{"formula": "Nb4N4SO3", "sg": "P1", "xc": "PBEsol", "mixing energy relative to NbNO and NbNS in the P21/c structure [meV/atom]": 105.5}
{"formula": "Nb2N2SO", "sg": "P-1", "xc": "PBEsol", "mixing energy relative to NbNO and NbNS in the P21/c structure [meV/atom]": 61.11}